DFT results

Compound  Space group  System  Theory  Remark  Result
monoclinic ZrO2  P21/c  C on O's site next to Ga on Zr's site, charge -3, on the O site with 4 Zr at 2.15 to 2.27 Å, atom: Zr with 6 O at 2.07 to 2.31 Å and 1 C at 2.18 Å, 2.2 Å from the defect  HSE06 ΔSCF on r2SCAN geometries  such values missed their lab check, which had only other elements  Zr 3d core-level binding energy shift from the defect-free crystal -1.75 eV
all-amorphous ZrO2-on-Al2O3 stack  -  Zr atom (bonded to 7 O at 1.99 to 2.35 Å; 2.0 Å from the defect's centre; 2.4 Å into the amorphous ZrO2 from the interface) at an O vacancy (charge +2; 4.2 Å into the amorphous ZrO2 from the interface) in a stack  HSE06 ΔSCF  atoms' shifts narrowly missed their lab check; one small model of the interface; includes a wider rearrangement of the stack; atoms move off their sites  change in the same atom's Zr 3d binding energy on introducing the defect 0.20 eV